Compound  System  Functional  Remark  Bader charge of the reacting Ru atom at the transition state [e]  Bader charge of the reacting Hf atom at the transition state [e]  Bader charge of the reacting N atom at the transition state [e]
bare Ru(0001)  reaction HfCp(NMe2)3 → Hf(C5H5)(NMe2)2* + NMe2* (HfCp(NMe2)3 = (cyclopentadienyl)tris(dimethylamido)hafnium) at a full inhibitor layer of bis(dimethylamino)dimethylsilane (bound by SiMe2(NMe2)2 → SiC6H17N2* + ½ H2; 1.9 per nm²), 1.57 nm² cell  r²SCAN+rVV10  an unconfirmed saddle; the inhibitors move aside, over an unknown barrier  0.15  2.22  -1.10